First-principles data

Calculations on CsBe₄P₂As in P4/mmm with r2SCAN meta-GGA (remark: without LO-TO splitting) yield a highest zone-center phonon frequency of 599 cm-1.
Calculations on Fe₃Zn in Cmmm with r2SCAN meta-GGA yield a calculated band gap of 0.00 eV.
With PET-MAD-S 1.6 (machine-learned potential), we obtain for InAl₂As₃ in Imm2 (ε_biax = -3.6% in the (001) plane) (remark: without LO-TO splitting) a highest zone-center phonon frequency of 375 cm-1.
Calculations on Hf₂TaNbGe₂ in Immm ([001], [010] shear strain component = +4.5%) with PET-OMAD-S (machine-learned potential) yield a lowest optical phonon at the zone centre (negative if imaginary) of 84.69 cm⁻¹.